Simulation summary

Experimentally, bulk AlP (zincblende, F-43m) has a smallest direct gap of 3.62 eV (298 K). Calculations on the (110) surface of zinc-blende AlP (space group F-43m) (5.8 Å film) with WC yield a calculated smallest direct gap of 0.480 eV.

With PBE+D3(BJ), we obtain for a monoclinic ordered Ga<sub>0.25</sub>Al<sub>0.75</sub>As<sub>0.75</sub>Sb<sub>0.25</sub>(0 1 0) slab (space group #8) (8.1 Å film) an ionization potential of 5.0 eV.

With DFT (r2SCAN), we obtain for a C49 titanium disilicide(0 0 1) slab (space group #63) (3.6 Å film) a density of states within about 0.2 eV of the Fermi level of 0.629 states/eV per atom.

With DFT-PBE, we obtain for a V<sub>Ru</sub> (q = 0) center in cubic Ru<sub>3</sub>Sb (space group #221) (32-atom cell) a density of states within about 0.4 eV of the Fermi level of 1.562 states/eV per atom.